crystal, space group, case, method, remark, defect formation energy [eV]
Al₄ScY₅, "P4/mmm, tetragonal", "neutral scandium-site vacancy, 40-atom cell, μ_i = μ_i(pure element)", rev-vdW-DF2, doubtful: it includes the strain energy of another functional's geometry, 1.6
Nb₅TaAs₂P₄, "P1, triclinic", "neutral arsenic on the niobium site (site 5 of 5), 48-atom cell, μ_i = μ_i(pure element)", r2SCAN, -, 4.5
MoHfSb₄, "Cm, monoclinic", "neutral antimony-site vacancy (next to 1 Hf, 2 Mo and 3 Sb), 48-atom cell, μ_i = μ_i(pure element)", r2SCAN+D3(BJ), -, 2.2
YLaNa₂Se₄, "P2/m, monoclinic", "neutral lanthanum on the yttrium site, 32-atom cell, μ_i = μ_i(pure element)", r2SCAN, -, -0.1
Sr₂SbSnAs, "P1̄, triclinic", "neutral antimony-site vacancy, 30-atom cell, μ_i = μ_i(pure element)", HSE06, doubtful: it includes the strain energy of another functional's geometry, 1.6
Pb₆SSe₂Te₃, "P1, triclinic", "neutral fluorine at an interstitial site, 24-atom cell, μ_i = μ_i(pure element)", r2SCAN, doubtful: it includes the strain energy of another functional's geometry, -2.2
Nb₂CN, "P3m1, trigonal", "neutral hydrogen at an interstitial site, 32-atom cell, μ_i = μ_i(pure element)", r2SCAN+SOC, -, 1.6
Ag4Cu, I4/mmm, "neutral Cu-on-Ag antisite (next to 8 Ag and 4 Cu), 25-atom cell, Cu-rich", r2SCAN+SOC, -, 0.3
AgNa₂SbCl₆, "R3, rhombohedral", "neutral antimony-site vacancy, 40-atom cell, μ_i = μ_i(pure element)", HSE06, doubtful: it includes the strain energy of another functional's geometry, 4.7
Nb₃Ca₂O₈, "C2/m, monoclinic", "neutral calcium-site vacancy, 26-atom cell, μ_i = μ_i(pure element)", r2SCAN+rVV10, "doubtful: a missing or small moment may come from starting with too little spin, or none", 3.8
NbTi₄ZrN₆, "P2/m, monoclinic", "neutral niobium on the titanium site (site 1 of 2), 24-atom cell, μ_i = μ_i(pure element)", PBEsol, -, 1.3
Mo₂NbTaC₂, "P3m1, trigonal", "neutral molybdenum-site vacancy (site 2 of 2), 24-atom cell, μ_i = μ_i(pure element)", r2SCAN, -, 4.0